According to r2SCAN, Al on Ti's site next to a vacancy of O in rutile TiO2 (P42/mnm) (charge +1) has a mean QTAIM charge q(O) of 4 atoms 2.0 Å from the centre of the defect of -1.31 e, an atoms-in-molecules (AIM) charge of one oxygen atom 2.9 Å from the defect's center of -1.30 e, a mean QTAIM charge q(Ti) of 2 atoms 3.0 Å from the centre of the defect of 2.35 e, a mean QTAIM charge q(Ti) of 2 atoms 3.1 Å from the centre of the defect of 2.27 e, an atoms-in-molecules (AIM) charge of one oxygen atom 3.2 Å from the defect's center of -1.17 e and a mean QTAIM charge q(O) of 4 atoms 3.4 Å from the centre of the defect of -1.18 e.
At the PBE0-D3(BJ)//ωB97X-D3(BJ) level, the gas-phase dissociative ionization e⁻ + Sc(NH2)(NEtMe)2 → Sc(NH2)(NEtMe) + NEtMe⁺ (rearranged) + 2 e⁻ (remark: not checked against measurements) shows an Eth (thermochemical, 0 K) of 8.84 eV.